| Crystal | Space group | Method | Result |
|---|---|---|---|
| ZnAl2SiP4 | I-42m, #121 | the study of doping limits (r2SCAN, against HSE06's band edges) | E_pin(p-type) − E_VBM 0.55 eV; n-type Fermi-level limit below E_C 0.19 eV; doping limit (lesser of n-type and p-type) 0.19 eV |
| Ru2TiGe | Fm-3m, #225 | the study of doping limits (r2SCAN, against HSE06's band edges) | E_pin(p-type) − E_VBM -2.09 eV; n-type Fermi-level limit below E_C 0.30 eV |
| rock salt BaS | - | the study of doping limits (r2SCAN+rVV10, against HSE06's band edges) | E_pin(p-type) − E_VBM -0.17 eV; n-type Fermi-level limit below E_C -1.64 eV |
| Au2In2SeF6 | Fd-3m | the study of doping limits (r2SCAN, against HSE06's band edges) | E_pin(p-type) − E_VBM -0.04 eV; n-type Fermi-level limit below E_C 0.25 eV |
| Cu12Ga5Al7S24 | P1, #1 | the study of doping limits (r2SCAN, against HSE06's band edges) | E_pin(p-type) − E_VBM -0.20 eV; n-type Fermi-level limit below E_C 1.15 eV |
| LiThPtIn | F-43m, #216 | the study of doping limits (r2SCAN, against HSE06's band edges) | E_pin(p-type) − E_VBM -0.22 eV; n-type Fermi-level limit below E_C 0.64 eV |
| Zr4SeS7 | P3m1, #156 | the study of doping limits (r2SCAN+rVV10, against HSE06's band edges) | E_pin(p-type) − E_VBM 0.63 eV; n-type Fermi-level limit below E_C -0.80 eV |
| Cd2ZnBeSe4 | Pmn21 | the study of doping limits (r2SCAN, against HSE06's band edges) | E_pin(p-type) − E_VBM -0.46 eV; n-type Fermi-level limit below E_C -0.14 eV; higher of the two doping limits, each measured into the gap from its band edge -0.14 eV |